Simulation summary

## zirconium titanium telluride (ZrTiTe6) [#6]
r2SCAN results
density of states within about 0.4 eV of the Fermi level: 0.281 states/eV per atom

## ZnYPO [#166], shear strain of +4.5% between the [1-100] and [11-20] directions
HISS results
computed band gap: 1.99 eV

## intermetallic Ti2WIn [#123]
TM results
energy of formation: -0.22 eV per atom

## intermetallic Hf3TiRh4Bi4 [#215]
rSCAN results
energy of formation: -0.69 eV per atom

## Ti2VSi3 [Amm2], at 12 GPa
PET-OMat-S (machine-learned potential) results
lowest optical phonon at the zone centre (negative if imaginary): 177.9 cm⁻¹

## 3R-CuInO2
PBEsol results
highest zone-centre vibration of the computed cell: 658.7 cm⁻¹

## high-pressure clinoenstatite (MgSiO3) [C2/c], -0.75% biaxial strain in the (001) plane
HSE06 results
longest distance from O to its first shell of neighbours: 1.675 Å
strain normal to the (001) plane: 0.246 %

## PbSn2SiO8 [#65]
PET-OMAD-S (machine-learned potential) results
lowest optical phonon at the zone centre (negative if imaginary): 45.46 cm⁻¹